compound  symmetry  system  method  result
AlN  P63mc  As on N's site at the threading edge (a-type) dislocation, Burgers vector 1/3⟨11-20⟩, line along [0001], glide plane (1-100), core structure: 4 ring, one defect per 10.0 Å of line  DFT (r2SCAN)  d$_{min}$(As–X) in bulk, X = any neighboring atom, charge state 0 2.23 Å; Löwdin atomic charge on As in the bulk (q = 0) -0.50 e; relaxation volume in the bulk, charge state 0 17.6 Å3
ZnO  P6$_{3}$mc  As_O at the perfect basal screw dislocation, Burgers vector 1/3⟨11-20⟩, line along ⟨11-20⟩, core structure: shuffle set, in the middle of a six-membered ring, one defect per 12.9 Å of line  DFT (r2SCAN)  d$_{min}$(As–X) in bulk, X = any neighboring atom, charge state +1 2.38 Å; Löwdin atomic charge on As in the bulk (q = +1) -0.87 e; local magnetic moment of As in the bulk host, charge state +1 (Hirshfeld partitioning) 0.88 μ_B
GaAs  F-43m  As on Ga's site at the As core of the perfect 60° dislocation, Burgers vector 1/2⟨110⟩, line along ⟨110⟩, glide plane (111), core structure: glide set, with a 5/7 ring and a single period, one defect per 16.0 Å of line  DFT (r2SCAN)  As nearest-neighbour distance at the dislocation core (q = 0) 2.46 Å; Loewdin partial charge of the arsenic atom at the dislocation core, for overall defect charge 0 0.16 e; distance from the dislocation core center to the most stable site, q = 0 2.9 Å; excess Voronoi volume of its most stable site in the clean dislocation core, for charge state 0 0.4 %